Computed values

We ran r²SCAN on a lead-on-arsenic substitution (Pb_As) in TaAs (tantalum arsenide) in I41md (1 out of 18) and found that its substitution energy is 3.5 eV. We ran r²SCAN on a silver-on-strontium substitution (Ag_Sr) in tetragonal strontium molybdate (1 out of 4) and found that its substitution energy is 8.8 eV. When a rhodium-on-cobalt substitution (Rh_Co) (6-fold site) in Sc3Co2In4 intermetallic in P-6 (1 out of 6) is calculated with rVV10, the substitution energy is -1.0 eV. We ran r2SCAN+D3(BJ) on a bismuth-on-selenium substitution (Bi_Se) in ZrPtS2Se2 in P-3m1 (1 out of 8) and found that its substitution energy is 1.1 eV. We ran GAM on Cs substituting for Ba in Ba2CaF6 in Immm (1 in 8) (remark: doubtful: it includes the strain energy of another functional's geometry) and found that its substitution energy is 6.5 eV. We ran PET-OMat-S (machine-learned potential) on a silver-on-gold substitution (Ag_Au) in A15 Ta3Au (1 out of 8) and found that its substitution energy is 1.2 eV. We ran MACE-MPA-0 (machine-learned potential) on Ag substituting for Ir (site 2 of 2) in MoIr2 in Pnma (1 in 16) and found that its substitution energy is 2.0 eV. We ran vdW-DF2 on a chromium-on-zirconium substitution (Cr_Zr) in zirconium nickel silicide ZrNi2Si2 in I4/mmm (1 out of 5) (remark: doubtful: it includes the strain energy of another functional's geometry) and found that its substitution energy is 2.9 eV. We ran PET-OMat-S (machine-learned potential) on Zr substituting for Hf in C14 HfMn2 in P63/mmc (1 in 12) and found that its substitution energy is 0.2 eV. We ran PBEsol+D3(BJ) on a bismuth-on-sulfur substitution (Bi_S) (site 1 of 2) in Cu2CdSiS3Te in Cm (1 out of 12) (remark: doubtful: it includes the strain energy of another functional's geometry) and found that its substitution energy is 2.8 eV. We ran r²SCAN on a silicon-on-arsenic substitution (Si_As) in Ag2ZnAsS4 in I-4 (1 out of 4) (remark: doubtful: the cells may differ in a second way, such as a distortion that only some of them made, so their differences needn't come from the stated change) and found that its substitution energy is -2.9 eV. We ran GGA-PBEsol on a scandium-on-vanadium substitution (Sc_V) (site 1 of 3) in V5S8 (pentavanadium octasulfide) in C2/m (1 out of 10) and found that its substitution energy is -1.7 eV. We ran LDA on a tungsten-on-platinum substitution (W_Pt) in PtIn2 intermetallic in Fm-3m (1 out of 8) (remark: doubtful: it includes the strain energy of another functional's geometry) and found that its substitution energy is 4.3 eV. When I substituting for Te (site 2 of 4) in HfTiSe2Te2 in P3m1 (1 in 12) is calculated with r2SCAN+D3(BJ)-ATM, the substitution energy is -0.4 eV. We ran HSE on a gallium-on-cadmium substitution (Ga_Cd) (next to 2 Se and 2 Te) in MgCd2SeTe2 in Imm2 (1 out of 10) and found that its substitution energy is 1.3 eV. When a sulfur-on-oxygen substitution (S_O) (site 2 of 3) in NaGeSbO5 in C2/c (1 out of 20) is calculated with r2SCAN+D3(BJ) (remark: doubtful: it includes the strain energy of another functional's geometry), the substitution energy is 3.1 eV.